| Crystal | System | Theory | Remark | Adsorption energy penalty vs. the clean surface (positive = weaker binding) [eV] |
|---|---|---|---|---|
| CH₃CH(CH₃)OH(ads) on PhEt/Mo(110) (PhEt coverage 1.7 nm⁻²) | 1.75 nm² cell, PhEt: ethylbenzene | optB88-vdW//rev-vdW-DF2 | the same calculation in rev-vdW-DF2 missed its lab check on clean surfaces; the search may have missed a lower arrangement of the layer; the clean surface's cell may differ in width | 0.14 |